{"compound": "C15 TaV2", "space_group": "Fd-3m", "system": "Co substituting for V, 1 in 16", "method": "r²SCAN", "cell parameter a [Å]": 7.076, "average nearest-neighbor distance at the 6-coordinate dopant site [Å]": 2.471, "atomic volume change ΔΩ/Ω0 [%]": -1.088}
{"compound": "AlNb5Sn2", "space_group": "I4/mcm, no. 140", "method": "GGA-PBEsol", "cell volume per atom [Å³ per atom]": 18}
{"compound": "WMoSi2", "space_group": "P4mm", "method": "HSEsol", "near-Fermi-level density of states (DOS, window half-width ≈ 0.2 eV) [states/eV per atom]": 0.255, "⟨vF⟩ [10⁵ m/s]": 4.665}
{"compound": "Cs2S4Zn3", "space_group": "Ibam, no. 72", "system": "neutral zinc vacancy (site 1 of 2), 36-atom supercell, referenced to the pure elements", "method": "r²SCAN", "E_form [eV]": 4.4}